{"formula": "Pt₅Fe", "sg": "Cmmm, No. 65", "xc": "DFT (LDA)", "mean density of states in a window of roughly ±0.2 eV centred on EF [states/eV per atom]": 1.079, "degree of spin polarisation around EF [%]": -18.84, "largest local spin magnetic moment μ_spin [μB]": 3.164}
{"formula": "NbTiSi", "sg": "I4mm, No. 107", "xc": "DFT (LDA)", "mean density of states in a window of roughly ±0.2 eV centred on EF [states/eV per atom]": 0.891, "avg. Fermi velocity vF [10⁵ m/s]": 2.774}
{"formula": "A15 Fe", "xc": "hybrid DFT (HSE06)", "mean density of states in a window of roughly ±0.2 eV centred on EF [states/eV per atom]": 0.367, "degree of spin polarisation around EF [%]": -36.18, "largest local spin magnetic moment μ_spin [μB]": 3.164, "expt.": "Fe (fcc, Fm-3m): ordered moment = 0.7 μB (for Fe, metastable fcc phase)"}
{"formula": "Al₆CuPt", "sg": "P4/mmm, No. 123", "xc": "HISS+SOC", "mean density of states in a window of roughly ±0.2 eV centred on EF [states/eV per atom]": 0.311}
{"formula": "AlGeS₂", "sg": "R3̄m, No. 166", "xc": "DFT (r2SCAN)", "mean density of states in a window of roughly ±0.2 eV centred on EF [states/eV per atom]": 0.183, "avg. Fermi velocity vF [10⁵ m/s]": 7.861, "ħω_p (directional average) [eV]": 4.103, "bare in-plane plasma frequency ωp,ab [eV]": 4.317, "c-axis unscreened plasma energy [eV]": 3.636, "product of resistivity and electron mean free path, averaged over directions [10⁻¹⁶ Ω m²]": 24.66}
{"formula": "SnV", "sg": "I4/mmm, No. 139", "xc": "DFT (LDA)", "mean density of states in a window of roughly ±0.2 eV centred on EF [states/eV per atom]": 0.720, "avg. Fermi velocity vF [10⁵ m/s]": 3.160, "total energy with respect to the P6/mmm structure [meV per atom]": 12.04}
{"formula": "Zn₂HfY", "sg": "P4/mmm, No. 123", "xc": "MS-B86bl", "mean density of states in a window of roughly ±0.2 eV centred on EF [states/eV per atom]": 0.700, "avg. Fermi velocity vF [10⁵ m/s]": 2.586}
{"formula": "WH", "sg": "P6₃/mmc, No. 194", "case": "biaxially strained by -1.5% in the (0001) plane", "xc": "HISS+SOC", "mean density of states in a window of roughly ±0.2 eV centred on EF [states/eV per atom]": 0.222, "avg. Fermi velocity vF [10⁵ m/s]": 4.673, "E_strain [meV per atom]": 8.082, "half-trace of the in-plane stress tensor (compression negative) [GPa]": -10.43}
{"formula": "Ir₃BaB₂", "sg": "P6/mmm, No. 191", "xc": "DFT (LDA)", "mean density of states in a window of roughly ±0.2 eV centred on EF [states/eV per atom]": 0.204}
{"formula": "Ni₄Nb", "sg": "I4/m, No. 87", "xc": "hybrid DFT (HSE06)", "mean density of states in a window of roughly ±0.2 eV centred on EF [states/eV per atom]": 0.562, "GH [GPa]": 75.52, "Hill Young's modulus EH [GPa]": 203.5, "C11 [GPa]": 303.2, "C12 [GPa]": 168.6, "C13 [GPa]": 191.2}
{"formula": "V₃NbNi₄", "sg": "I4/mmm, No. 139", "xc": "optPBE-vdW", "mean density of states in a window of roughly ±0.2 eV centred on EF [states/eV per atom]": 1.039}
{"formula": "TlHf₂N", "sg": "P6₃/mmc, No. 194", "xc": "DFT (r2SCAN)", "mean density of states in a window of roughly ±0.2 eV centred on EF [states/eV per atom]": 0.384}
{"formula": "Al2Sn2Se3S", "sg": "Fmm2", "case": "-4.5% uniaxial strain along [010]", "xc": "HISS", "mean density of states in a window of roughly ±0.2 eV centred on EF [states/eV per atom]": 0.193, "E_strain [meV per atom]": 5.822, "σ_uniaxial (tensile > 0) [GPa]": -1.908}
{"formula": "CdCuHf", "sg": "P4/nmm, No. 129", "xc": "DFT (r2SCAN)", "mean density of states in a window of roughly ±0.2 eV centred on EF [states/eV per atom]": 0.730, "ħω_p (directional average) [eV]": 3.873, "bare in-plane plasma frequency ωp,ab [eV]": 4.170, "c-axis unscreened plasma energy [eV]": 3.198, "product of resistivity and electron mean free path, averaged over directions [10⁻¹⁶ Ω m²]": 13.09, "resistivity–mean free path product in the basal plane [10⁻¹⁶ Ω m²]": 11.19}
{"formula": "FeZrCa₂O₆", "sg": "Fm3̄m, No. 225", "case": "in the Ba₂ZrFeO₆ lattice", "xc": "DFT (PBEsol)", "mean density of states in a window of roughly ±0.2 eV centred on EF [states/eV per atom]": 0.378, "degree of spin polarisation around EF [%]": -99.95, "largest local spin magnetic moment μ_spin [μB]": 1.656}
{"formula": "HgS", "sg": "Fm3̄m, No. 225", "case": "in the PbS lattice", "xc": "hybrid DFT (HSE06)", "mean density of states in a window of roughly ±0.2 eV centred on EF [states/eV per atom]": 0.484, "avg. Fermi velocity vF [10⁵ m/s]": 3.789}